DFT results

formula	symmetry	system	functional	net magnetic moment μ [μB per atom]
orthorhombic Co4Fe9Mn3	Pmmm, no. 47	+1.5% uniaxial strain along [001], other dimensions held	DFT (PBEsol)	2.08
Gd5Pb3Sn	P63/mcm	-	PBE+U	4.17